According to DFT (r2SCAN), ZnAg2Pt in P4/mmm (remark: metallic, and in good metals electrons carry most of the heat) has a bulk over shear modulus of 3.03, a longitudinal sound speed of 4.06 km/s, a transverse sound speed of 1.94 km/s, a mean sound speed of 2.19 km/s, a Debye temperature of 260 K and a minimum lattice thermal conductivity of 0.71 W/(m K).

According to r2SCAN+rVV10, C2H8NNaO6P2 in P-1 has a bulk over shear modulus of 2.03, a longitudinal sound speed of 4.88 km/s, a transverse sound speed of 2.66 km/s, a mean sound speed of 2.97 km/s, a Debye temperature of 421 K and a minimum lattice thermal conductivity of 1.3 W/(m K).

According to DFT (r2SCAN), CrTlLiO4 in P63 has a bulk over shear modulus of 2.49, a longitudinal sound speed of 3.18 km/s, a transverse sound speed of 1.63 km/s, a mean sound speed of 1.82 km/s, a Debye temperature of 215 K and a minimum lattice thermal conductivity of 0.56 W/(m K).

At the DFT (r2SCAN) level, Hf3Pd4As4 in Pm (remark: metallic, and in good metals electrons carry most of the heat) shows a bulk over shear modulus of 2.48, a longitudinal sound speed of 4.46 km/s, a transverse sound speed of 2.28 km/s, a mean sound speed of 2.55 km/s, a Debye temperature of 291 K and a minimum lattice thermal conductivity of 0.73 W/(m K).